Simulation summary

the gas-phase dissociative electron attachment e⁻ + Mo(CO)4(CNMe) → Mo(CO)3(CNMe)⁻ + CO, CNMe: methyl isocyanide
functional: r2SCAN-D4//ωB97X-D3(BJ)
remark: not checked against measurements
thermochemical threshold Eth(0 K): 0.29 eV